DFT results

formula  symmetry  system  functional  remark  result
Zr₃S₄Te₂  P3m1  -  rVV10  -  electronic density of states near the Fermi level (within about 0.2 eV) 0.285 states/eV per atom; polycrystalline shear modulus in the Voigt-Reuss-Hill approximation 19.71 GPa; isotropic Young's modulus in the Voigt–Reuss–Hill (VRH) scheme 49.43 GPa; elastic tensor component C11 95.62 GPa; elastic tensor component C12 22.01 GPa; elastic tensor component C13 12.65 GPa
Sn₂GaAuBa  I4mm  -  WC  -  electronic density of states near the Fermi level (within about 0.2 eV) 0.336 states/eV per atom
AlCoSi  P2₁/m  -  r²SCAN  -  electronic density of states near the Fermi level (within about 0.2 eV) 0.450 states/eV per atom; unscreened plasma energy averaged over polarisation directions 4.308 eV; direction-averaged resistivity scaling figure of merit (ρ0λ) 12.60 10⁻¹⁶ Ω m²
Sc2NiAs  Amm2  -3% biaxial strain in the (001) plane  GGA-PBEsol  -  electronic density of states near the Fermi level (within about 0.2 eV) 0.683 states/eV per atom; average electron speed at the Fermi level 2.637 10⁵ m/s; E(ε) − E(0) 22.37 meV atom⁻¹; average in-plane stress (tensile positive) -7.266 GPa
LiRu₃Si₂  P4/mmm  same cell size and shape as Ru₃ZnSi₂  optB88-vdW  -  electronic density of states near the Fermi level (within about 0.2 eV) 0.730 states/eV per atom
Al₃Ga₃Y₂  Pmmm  -  HSE  doubtful: the k-mesh, or the interpolation on it, may be too coarse  electronic density of states near the Fermi level (within about 0.2 eV) 0.375 states/eV per atom
LuIrCoIn  F-43m  -  GGA-PBEsol  -  electronic density of states near the Fermi level (within about 0.2 eV) 0.424 states/eV per atom; average electron speed at the Fermi level 3.052 10⁵ m/s; polycrystalline shear modulus in the Voigt-Reuss-Hill approximation 68.12 GPa; isotropic Young's modulus in the Voigt–Reuss–Hill (VRH) scheme 178.9 GPa; elastic tensor component C11 221.1 GPa; elastic tensor component C12 128.8 GPa
NbHfCa₂Sb₄  P2/m  -  GGA-PBEsol  -  electronic density of states near the Fermi level (within about 0.2 eV) 0.550 states/eV per atom; polycrystalline shear modulus in the Voigt-Reuss-Hill approximation 31.03 GPa; isotropic Young's modulus in the Voigt–Reuss–Hill (VRH) scheme 80.19 GPa; ν (Hill average) 0.292; polycrystalline P-wave velocity 3.974 km/s; isotropic aggregate VS 2.153 km/s